We ran ωB97M-V/SMD//B3LYP-D4 on the solution-phase reaction Br₂ + In(OH)₂(SbH₂)(H₂O) → SbH₂Br + InBr(OH)₂(H₂O) (solvent: water) (undissociated molecules at 1 mol/L in pure water, no explicit solvent) (remark: checked against only a few measurements) and found that its Gibbs energy of reaction at 25 °C is -236.1 kJ/mol and its electronic energy of reaction is -235.5 kJ/mol.
We ran ωB97X-D3(BJ) on gaseous NHCl2⁻ (doublet, in loosely held pieces, anion of: dichloroamine) and found that its N-H distance is 1.055 Å and its shortest N-Cl distance is 1.676 Å.
When P replacing As paired with a vacant As site in zinc-blende GaAs (#216) (in the lowest form on its migration path) is calculated with r²SCAN (remark: a rival form or path lies close; this method missed its lab check), the lowest principal value of the elastic dipole (positive if it expands the crystal) (charge +1, Fermi level at the valence band top) is -12.1 eV, the middle principal value of the elastic dipole (positive if it expands the crystal) (charge +1, Fermi level at the valence band top) is -3.6 eV and the highest principal value of the elastic dipole (positive if it expands the crystal) (charge +1, Fermi level at the valence band top) is -1.1 eV.
When Si dangling-bond defect backed by Ge, O and Si, one each, near the interface of HfO₂/SiO₂ on Si₀.₇₅Ge₀.₂₅(001) strained to Si (0.6 Å into the Si0.75Ge0.25 from interface 1, the upper (001) face of Si0.75Ge0.25 against SiO2, total charge 0, reaction: Si• + H2S → Si-SH + H) is calculated with HISS (remark: one path at one site in one model; the released atom ends up bonded, not free; an end point may not be fully relaxed; not checked against measurements), the energy of the initial state relative to the neutral dangling bond alone and H2S in the gas is 0.88 eV.
When gaseous SiHCl2SiCl2 is calculated with ωB97M-V//ωB97X-D3(BJ) (remark: not checked against measurements), the adiabatic electron affinity is 3.08 eV.
When the reaction Mo(CH2CHCH2)Cp(CO)2(g) + 8 NH3(g) → Mo(s) + 8 HCN(g) + 2 CO(g) + 13 H2(g) is calculated with ωB97M-V with measured sublimation enthalpies (remark: this method missed its lab check), the reaction enthalpy at 298 K is 14.56 eV.
When the Σ51 (551)[1-10] symmetric tilt grain boundary in fcc Ir is calculated with PBEsol + Landauer transport (remark: the same calculation in r2SCAN missed its lab check), the specific resistance is 0.575 fΩ m², the mean electron reflection probability is 53.7 % and the Landauer conductance per area is 0.9333 ×10¹⁵ S/m².
When W replacing Hf in m-HfO₂ (net spin 2 μB at charge -2 and 1 μB at charge -3, in a metastable form at charge -2) is calculated with HISS (remark: one charge is never the lowest (negative U); the same atoms are lower as another defect; such values missed their lab check), the relaxation energy (charge -2, from the geometry of charge -3) is 1.51 eV.
We ran ωB97X-D3(BJ) on the transition state for the gas-phase protolysis reaction TaF₅ + HI → TaF₄I + HF (singlet path) and found that its magnitude of the imaginary frequency is 784 cm-1 and its total Hirshfeld charge on the first reactant's atoms is -0.11 e.
We ran ωB97M-V/C-PCM//B3LYP-D4 on the aqueous cleavage of the Sn-O bond of Sn(OH)3-OIn(OH)2(H2O) (a cluster model of an oxide of In, Ga, Zn or Sn, such as IGZO or ITO) by HCl (3 further explicit waters, etchant at 1 mol/L, its parts already together, a path on which the metal first binds the new group) (remark: this method missed its lab check; the change with temperature is unreliable; the metal has fewer neighbors than in many solids, so may react far more easily than its film; the metal may hold too few waters; ωB97M-V's barriers on metals are below measured ones; forms with a further bridge, which can be much lower, were left out) and found that its log10 of the Eyring rate per bond in s⁻¹ (80 °C, 1 mol/L of preassociated etchant) is 1.5.
We ran PBEsol on antiperovskite InY₃C (r2SCAN structure) (remark: its Fermi surface is small, so slight doping could change this greatly) and found that its product ρλ of resistivity and mean free path (constant mean free path) is 291 ×10⁻¹⁶ Ω m².
When polar orthorhombic (Pca21) ZrO2 with Mo on 12.5% of the cation sites and compensating vacancies on 6.25% of the cation sites (stress-free, one quasi-random Zr26Mo4O64 cell, single domain, axis 1 the long one and 3 along the polarization as counted from fluorite) is calculated with HSE06 (remark: not checked against measurements; the polar phase is strongly distorted), the piezoelectric constant e31 is -1.41 C/m², the piezoelectric constant e32 is -1.62 C/m², the piezoelectric constant e15 is -0.28 C/m² and the piezoelectric constant e24 is 0.61 C/m².